When InClF2 (space group P4_2/mnm) is calculated with DFT-r2SCAN, the computed energy gap is 3.4 eV.

When MnCs2I4 (space group P2_1/m) is calculated with DFT-HSE06, the computed energy gap is 4.4 eV.

We ran DFT-HSE06 on AmS2O9 (space group P-1) and found that its computed energy gap is 2.8 eV.

We ran DFT-r2SCAN on TiRuRhIr (space group Pmmm) and found that its computed energy gap is 0.0 eV.

When InCrTe2 (space group P-3m1) is calculated with DFT-HSE06, the computed energy gap is 0.0 eV.

When SnMnZnCuSe4 (space group I-4) is calculated with r²SCAN+rVV10, the computed energy gap is 0.1 eV.

We ran DFT-r2SCAN on Ru3NiLa2 (space group R-3m) and found that its computed energy gap is 0.0 eV.

We ran DFT-HSE06 on BiCaNaO3 (space group C2/c) and found that its computed energy gap is 3.1 eV.

When wurtz-stannite GaCd2AgS4 is calculated with GW (G0W0@r²SCAN), the computed energy gap is 2.4 eV. Experimentally, it has an optical gap of 2.15 eV (orthorhombic, 300 K).

We ran DFT-HSE06 on CrCoTlSe3 (space group P2_1/m) and found that its computed energy gap is 0.9 eV.

When SnPbBa (space group P3m1) is calculated with DFT-HSE06, the computed energy gap is 0.2 eV.

When Ba6NpO8 (space group Fm-3m) is calculated with DFT-HSE06, the computed energy gap is 2.5 eV.